{"compound": "Ir1 Nb1 Ti4", "space_group": "No. 12", "system": "193Ir Mössbauer resonance", "method": "r2SCAN", "isomer shift against Ir metal (Ir) [mm/s]": 1.94}
{"compound": "Br1 Cl6 Ir1", "space_group": "No. 15", "system": "193Ir Mössbauer resonance", "method": "r²SCAN+rVV10", "isomer shift against Ir metal (Ir) [mm/s]": -0.42}
{"compound": "Ir1 Nb6 Sn1", "space_group": "No. 200", "system": "193Ir Mössbauer resonance", "method": "r2SCAN", "isomer shift against Ir metal (Ir) [mm/s]": 1.53, "quadrupole splitting (Ir) [mm/s]": 0.00}
{"compound": "Ca1 Ga3 Ir2", "space_group": "No. 63", "system": "193Ir Mössbauer resonance", "method": "r2SCAN", "isomer shift against Ir metal (Ir) [mm/s]": -0.31}
{"compound": "Ir1 Ti4 W1", "space_group": "No. 164", "system": "193Ir Mössbauer resonance", "method": "r2SCAN", "isomer shift against Ir metal (Ir) [mm/s]": 1.75}
{"compound": "Ir1 Zn2", "space_group": "No. 63", "system": "193Ir Mössbauer resonance", "method": "r2SCAN", "isomer shift against Ir metal (Ir) [mm/s]": -0.81}
{"compound": "Bi1 Ir1 P1", "space_group": "No. 14", "system": "193Ir Mössbauer resonance", "method": "r2SCAN", "isomer shift against Ir metal (Ir) [mm/s]": -0.17}
{"compound": "Ir1 Pt1 Rh14", "space_group": "No. 38", "system": "193Ir Mössbauer resonance", "method": "r2SCAN", "isomer shift against Ir metal (Ir) [mm/s]": 0.53}
{"compound": "Ca2Rh3IrP4", "space_group": "P-4m2", "system": "193Ir Mössbauer spectrum", "method": "r2SCAN", "isomer shift against Ir metal (Ir) [mm/s]": -0.68}
{"compound": "Cr2MnIrN", "space_group": "Pmm2", "system": "193Ir Mössbauer spectrum", "method": "r2SCAN", "isomer shift against Ir metal (Ir) [mm/s]": 0.69}
{"compound": "Ir2 Si4 Y3", "space_group": "No. 12", "system": "193Ir Mössbauer resonance", "method": "r2SCAN", "isomer shift against Ir metal (Ir) [mm/s]": 0.23}
{"compound": "Cr1 Ir2 Rh9", "space_group": "No. 123", "system": "193Ir Mössbauer resonance", "method": "r2SCAN", "isomer shift against Ir metal (Ir) [mm/s]": 0.69}